Computed values

Task: estimate the HSE06@PBE result for KNbS3 (space group R3m).
Answer: calculated electronic band gap 1.4 eV

Q: What does r2SCAN+D3(BJ) give for BiSbS₃ (space group Immm)?
A: The maximum first-shell S–neighbour separation r_max is 2.831 Å.